SOGGA gives Na3AgTe (space group P63/m) an E$_f$ of -0.4 eV atom⁻¹.